DFT results

Al2ZnIr2FeZr3 (space group #38) by r2SCAN → electron occupation of the 3d subshell per zinc atom 9.9, centre of gravity of the occupied Zn 3d states with respect to the Fermi energy -7.19 eV, electron occupation of the 3p subshell per aluminum atom 2.4, centre of gravity of the occupied Al 3p states with respect to the Fermi energy -3.00 eV